First-principles data

r2SCAN meta-GGA gives Ca2BiGaO6 (P2_1/c) (at 600 kelvin) a median free path ℓ of the phonons that carry heat of 11 nm, a median group velocity v_g of the heat carriers of 3.2 km/s and a median relaxation time of heat-carrying phonons of 2.9 ps. r2SCAN meta-GGA gives W5Si3 (I4/mcm) (at 600 K) a median free path ℓ of the phonons that carry heat of 31 nm, a median group velocity v_g of the heat carriers of 2.8 km/s and a median relaxation time of heat-carrying phonons of 12 ps. r2SCAN+rVV10 predicts that Au3TaTe4 (P-43m) (at 300 kelvin) has a median free path ℓ of the phonons that carry heat of 98 nm, a median group velocity v_g of the heat carriers of 1.2 km/s and a median relaxation time of heat-carrying phonons of 71 ps. r2SCAN meta-GGA predicts that La3SiN4F (Pnma) (at 600 K) has a median free path ℓ of the phonons that carry heat of 9.8 nm, a median group velocity v_g of the heat carriers of 2.7 km/s and a median relaxation time of heat-carrying phonons of 3.1 ps. r2SCAN meta-GGA gives Zr3Pt4Sb4 (I-42m) (at 600 K) a median free path ℓ of the phonons that carry heat of 48 nm, a median group velocity v_g of the heat carriers of 2.1 km/s and a median relaxation time of heat-carrying phonons of 16 ps. r2SCAN+rVV10 predicts that Sc2Te3 (R-3) (at 600 kelvin) has a median free path ℓ of the phonons that carry heat of 23 nm, a median group velocity v_g of the heat carriers of 1.9 km/s and a median relaxation time of heat-carrying phonons of 12 ps. r2SCAN+U predicts that Ba3CoNb2O9 (P-3m1) (at 300 K) has a median free path ℓ of the phonons that carry heat of 28 nm, a median group velocity v_g of the heat carriers of 2.9 km/s and a median relaxation time of heat-carrying phonons of 7.5 ps. r2SCAN meta-GGA gives KNaPrTaO5 (P4/nmm) (at 300 kelvin) a median free path ℓ of the phonons that carry heat of 28 nm, a median group velocity v_g of the heat carriers of 2.3 km/s and a median relaxation time of heat-carrying phonons of 11 ps. r2SCAN meta-GGA gives MoAl12 (Im-3) (at 600 K) a median free path ℓ of the phonons that carry heat of 8.0 nm, a median group velocity v_g of the heat carriers of 3.7 km/s and a median relaxation time of heat-carrying phonons of 1.9 ps. r2SCAN+rVV10 predicts that AsS2 (P2_1) (at 300 kelvin) has a median free path ℓ of the phonons that carry heat of 26 nm, a median group velocity v_g of the heat carriers of 1.9 km/s and a median relaxation time of heat-carrying phonons of 12 ps. r2SCAN+rVV10 gives Ni2P2Se3S3 (P1) (at 300 kelvin) a median free path ℓ of the phonons that carry heat of 84 nm, a median group velocity v_g of the heat carriers of 3.1 km/s and a median relaxation time of heat-carrying phonons of 24 ps. r2SCAN meta-GGA gives BeO (P42/mnm) (at 600 K) a median free path ℓ of the phonons that carry heat of 30 nm, a median group velocity v_g of the heat carriers of 6.4 km/s and a median relaxation time of heat-carrying phonons of 4.4 ps.